Computed values

r2SCAN predicts that an excess argon atom in a-Ta36Si14N50 (in one cell, at the most stable site, with nearby atoms N 2.69, Ta 2.72, Ta 2.75, N 2.78, N 2.88, N 2.88, Ta 3.11, Ta 3.38 Å away) (remark: a most stable site has a host atom moved to another place, and a lower one may have been missed; a learned potential made the glass) has a ν_min of the three Ar modes (host fixed) of 129 cm-1, a partial-Hessian vibrational frequency (only the Ar atom displaced, middle of three modes) of 189 cm-1 and a highest of the three Ar vibrational frequencies with host atoms fixed of 258 cm-1.

r2SCAN gives an excess argon atom in a-Ta4N5 (in one cell, at the most stable site, with nearby atoms Ta 2.57, N 2.67, N 2.90, N 2.92, N 2.93, Ta 2.94, Ta 3.15, Ta 3.21, Ta 3.23 Å away) (remark: a most stable site has a host atom moved to another place, and a lower one may have been missed; a learned potential made the glass) a ν_min of the three Ar modes (host fixed) of 166 cm-1, a partial-Hessian vibrational frequency (only the Ar atom displaced, middle of three modes) of 206 cm-1 and a highest of the three Ar vibrational frequencies with host atoms fixed of 252 cm-1.